First-principles data

When the reaction Hf(MeCp)(CH3)* → Hf(CH3)* + (MeCp)* on Si-terminated HfSi(210) (axes b < c < a) is calculated with harmonic transition-state theory on RPBE//rev-vdW-DF2, the decadic logarithm of the forward rate coefficient in s⁻¹ at 200 °C is -13.0, the decadic logarithm of the forward rate coefficient in s⁻¹ at 300 °C is -8.5, the decadic logarithm of the forward rate coefficient in s⁻¹ at 400 °C is -5.3 and the log10(k_rev/s⁻¹) at 300 °C, per site at unit coverages is 5.8.
When the etch step (*Si)(*SiH)2Si• + IF5(g) → (*Si)(*SiH)2SiF + IF4(g) (the dangling bond taking F from IF5) on Si(110):H (1 H per top Si) (cell area 1.25 nm²) is calculated with r2SCAN+rVV10, the Si-F distance at the transition state (a bond that the reaction forms) is 2.52 Å, the scissile F–I bond length in the transition structure is 1.93 angstrom and the ν_imag(TS) (lower bound) is 208 1/cm.
When an ordered monolayer of the alcohol C18H38O (R-OH → RO* + H*, R = octadecyl, H* on a surface anion) on rutile GeO2, clean (110) surface (coverage 3.74 molecules nm⁻², 2 per surface cell) is calculated with rev-vdW-DF2 (remark: sensitive to the slab's thickness; protons moved, so the layer isn't quite the equation's product), the no. of gauche bonds in tails is 0 per cell, the mean number of adsorbate–substrate bonds is 1 per molecule and the average O–Ge bond length (molecule–surface) is 1.97 angstrom.
We ran r2SCAN ΔSCF on r2SCAN+rVV10 geometries on a Cl atom (bonded to Si) of intact adsorbed SiMeCl3 on bare Mo(110) surface (coverage = 0.89/nm2) (remark: its lab check passed, but had no case like this; at best metastable, as a reacted form is lower; the hole is probably overscreened in this small cell; a charge-transfer final state, so the main line may lie higher) and found that its Cl 2p3/2 core-level binding energy (CLBE, Fermi-level reference, aligned to one measured peak) is 200.92 eV.
When a loss peak (mostly the O-H stretch of hydrogen-bonded OH bonded to two Al; the lower in wavenumber of 2 such) in the infrared difference spectrum (after less before, reacting groups only, field normal to the surface, 20 cm-1 line width) of the step O-H* + O-Hf(OH)3* → (O)2Hf(OH)2* + H2O (earlier: HfCl4 binds at O-H and loses Cl as HCl, then H2O replaces the grafted group's Cl with OH, releasing HCl (three times)) on hydroxyl-covered (0001) face of alpha-Al2O3 with 15.3 bridged OH groups/nm² (1.4 nm² surface cell) is calculated with r2SCAN+rVV10 (remark: not checked against measurements; the product may have lower forms), the IR band strength lost per cell, taken as that of one line with the same peak amplitude is 120 km/mol.
We ran DFT (r2SCAN) on H interstitial in amorphous In-Ti-O (In:Ti = 5:1) (charge -1, H coordinated by 2 In (1.84 Å, 1.88 Å), nearest-neighbour O of H at 2.60 Å) (remark: a learned potential made the glass; this method's wavenumbers just missed their lab check) and found that its ω_max of H (harmonic) is 1780 1/cm and its net charge on H by Bader partitioning is -0.45 e.
We ran transition-state theory on r2SCAN+rVV10 on a single In atom adsorbed on monolayer 1T-HfS2 (remark: this method missed its lab check on barriers; may depend on the cell and k-mesh; only a scale, as the barrier is under 3 kT) and found that its Γ_hop per path in the easiest direction at 250 °C is 1.1e+11 s⁻¹ and its Γ_hop per path in the easiest direction at 400 °C is 1.8e+11 s⁻¹.
When AlP (F-43m) with Cd on 6.25% of the Al sites (1.5×10²¹ cm⁻³) (periodic array of neutral dopants, at the undoped r2SCAN lattice, no spin-orbit coupling) is calculated with HSE06 on r2SCAN geometries (remark: not checked against measurements), the Fermi energy measured down from the top of the valence band in the dopant-free host with as many holes and a uniform neutralizing background is 0.219 eV.
We ran DFT (r2SCAN) on an O atom (bonded to 2 In and 1 Ga; 3.27 Å from the defect) at an O vacancy (charge +2; the missing O was bonded to 3 Ga; nearest metals Ga at 2.2 Å, Ga at 2.3 Å, Ga at 2.3 Å, Ga at 3.4 Å and In at 3.4 Å) in indium gallium oxide (amorphous, 1 In per 5 Ga) (remark: not checked against measurements; a learned potential made the glass; without the cell's charged background, about 0.2 eV higher per unit of positive charge; with the core hole its sign may differ) and found that its initial-state O 1s core-level binding energy shift relative to the O average in the defect-free film is 0.03 eV and its initial-state O 1s core-level shift (CLS) from the same atom's binding energy in the pristine structure is 0.29 eV.
When the etch step *AlF + *N + HF(g) + HF(g) → *AlF-F + *N-H + HF(g) (HF splitting its H-F bond over AlF and N, with a second HF as the proton's relay) on AlN(0001), with three F for every four top Al atoms (at a site with one N that starts bonded to Al at 1.91, Al at 1.93, Al at 1.94 and Al at 1.95 Å, 1.00 nm² cell) is calculated with r2SCAN+rVV10 (remark: other bonds change too; the polar slab has an unscreened field), the length of the newly formed Al–F bond in the product is 1.68 angstrom and the length of the newly formed N–H bond in the product is 1.01 angstrom.
We ran r2SCAN+rVV10 on rev-vdW-DF2 geometries on an ordered monolayer of the amine C8H19N (R-NH2 → RNH2*, R = octyl) on clean copper (110) surface (remark: this kind of calculation missed its lab check) and found that its surface coverage that minimizes the energy per molecule (out of 3.72, 4.46 and 5.58) is 3.72 molecules/nm².
We ran RPBE//rev-vdW-DF2 on SiH3Cl on Ni/Si-terminated NiSi(111) with 1.9 dmap nm⁻² preadsorbed (1.54 nm² cell, dmap: 1-dimethylamino-2-propoxide) (remark: the same calculation in rev-vdW-DF2 missed its lab check on clean surfaces; the layer has a lower arrangement that the search missed; the clean surface's cell may differ in width; it binds differently on the clean surface) and found that its adsorption energy difference from the bare surface (positive if weaker) is 0.22 eV.